- Mo Σ7 (321)[-111] symmetric tilt GB (bcc) containing O, one impurity atom per 0.93 nm²: RPBE (remark: the same calculation in r2SCAN missed its lab check) segregation energy from an interstitial site in bulk Mo (negative if bound) (most stable site) -2.23 eV
- interfacial B in the Mo(110)/N-TiN(111) coincidence interface (N-terminated TiN), solute coverage 1 atom per 0.98 nm², 14:13 coincidence cell, 0.8° rotation, TiN strained 0.2% and -2.7%: RPBE (remark: not checked against measurements; an idealized interface, with no sites tried inside the TiN) segregation energy from an interstitial site in bulk Mo (negative if bound) (most stable site) -1.45 eV